DFT results

orthorhombic ordered Hf0.25Ti0.75Si2 [Amm2], biaxially strained by -3% in the (100) plane
functional: DFT (PBE)
N(E) within ~0.4 eV of EF: 0.273 states/eV per atom
ΔE vs. the undeformed cell: 22.49 meV per atom
mean biaxial stress (tension positive): -8.230 GPa

monoclinic Cu3TaAs2I2 [Cm]
functional: DFT (PBEsol)
N(E) within ~0.4 eV of EF: 0.283 states/eV per atom
energy difference ΔE with respect to the Cmm2 ordered configuration: 56.90 meV per atom

TiMn2 Laves phase
functional: BLYP
N(E) within ~0.4 eV of EF: 1.351 states/eV per atom
largest on-site spin moment: 0.008 μ_B

1T-LiTiS2 [P-3m1]
functional: DFT-LDA
N(E) within ~0.4 eV of EF: 0.458 states/eV per atom

Nb2Ti2Se5Te3 [Pm]
functional: PBE+D3(BJ)
N(E) within ~0.4 eV of EF: 0.679 states/eV per atom

Te2SeO9 [P-3m1], at 16 GPa
functional: PBE+D3(BJ)
remark: doubtful
N(E) within ~0.4 eV of EF: 0.234 states/eV per atom

orthorhombic Cr3GeO8 [Pmmm], at the lattice parameters of Cr3SiO8
functional: DFT-LDA
N(E) within ~0.4 eV of EF: 0.369 states/eV per atom
spin polarisation near the Fermi level: 84.97 %
largest on-site spin moment: 2.004 μ_B

monoclinic CoNi7Ge4Si4 [Pm], biaxially strained by +2% in the (010) plane
functional: DFT-LDA
N(E) within ~0.4 eV of EF: 0.321 states/eV per atom

trigonal TaW3S7Se [P3m1]
functional: GFN1-xTB (tight binding)
N(E) within ~0.4 eV of EF: 0.244 states/eV per atom

monoclinic ordered PtGe0.125Si0.875 [Cm], biaxially strained by -0.5% in the (010) plane
functional: LAK
N(E) within ~0.4 eV of EF: 0.240 states/eV per atom

monoclinic Zr2GaSi3 [C2/m]
functional: WC
N(E) within ~0.4 eV of EF: 0.293 states/eV per atom

tetragonal Mo5Si3 [I4/mcm]
functional: DFT-LDA
N(E) within ~0.4 eV of EF: 0.619 states/eV per atom

Chevrel-phase Mo6TlSe8
functional: DFT (PBEsol)
N(E) within ~0.4 eV of EF: 0.518 states/eV per atom

hexagonal Hf3CN2 [P6322], biaxially strained by +0.8% in the (0001) plane
functional: DFT (PBEsol)
N(E) within ~0.4 eV of EF: 0.280 states/eV per atom
ΔE vs. the undeformed cell: 2.932 meV per atom
mean biaxial stress (tension positive): 5.059 GPa

monoclinic Hf8C3N3 [Cm], ordered Cm structure with 67% unlike-atom pairs
functional: DFT (PBEsol)
N(E) within ~0.4 eV of EF: 0.422 states/eV per atom
energy difference ΔE with respect to the C2/m arrangement having 33% dissimilar-atom pairs: -18.27 meV per atom

Al2InGa3N3Sb3 [P31m]
functional: DFT (r2SCAN)
N(E) within ~0.4 eV of EF: 0.219 states/eV per atom